According to r2SCAN meta-GGA, InAl3O6 (Pna21) has a shallow-donor binding energy in the hydrogenic effective-mass approximation of 45.17 meV, an orbit radius of a donor electron in the hydrogenic model of 12.8 Å and a static dielectric constant for point-charge screening of 12.4.
At the r2SCAN meta-GGA level, Na2CdS2 (P-4m2) shows a shallow-donor binding energy in the hydrogenic effective-mass approximation of 36.02 meV, an orbit radius of a donor electron in the hydrogenic model of 19.7 Å and a static dielectric constant for point-charge screening of 10.1.
At the r2SCAN meta-GGA level, BaGa2O4 (P21) shows a shallow-donor binding energy in the hydrogenic effective-mass approximation of 70.75 meV, an orbit radius of a donor electron in the hydrogenic model of 10.0 Å and a static dielectric constant for point-charge screening of 10.7.
According to r2SCAN meta-GGA, Na2S (Pnma) has a shallow-donor binding energy in the hydrogenic effective-mass approximation of 56.59 meV, an orbit radius of a donor electron in the hydrogenic model of 13.3 Å and a static dielectric constant for point-charge screening of 9.8.
At the r2SCAN meta-GGA level, Na₂SnS₃ (C2/m, No. 12) shows a shallow-donor binding energy in the hydrogenic effective-mass approximation of 30.10 meV, an orbit radius of a donor electron in the hydrogenic model of 19.1 Å and a static dielectric constant for point-charge screening of 12.5.
According to r2SCAN meta-GGA, LiZnGa₉TeO₁₈ (P3, No. 143) has a shallow-donor binding energy in the hydrogenic effective-mass approximation of 27.38 meV, an orbit radius of a donor electron in the hydrogenic model of 18.5 Å and a static dielectric constant for point-charge screening of 14.1.